Crystal & Symmetry & Case & Functional & Remark & Result \\
\hline
C6H6O4 & P21 & at 1 GPa & r2SCAN+D3(BJ) & doubtful & hole mass (harmonic mean over directions) 3.090 m_e \\
B2 strontium telluride & - & under an applied pressure of 3 GPa & rMGGAC & - & hole mass (harmonic mean over directions) 0.287 m_e; median energy of the optical transitions 5.498 eV \\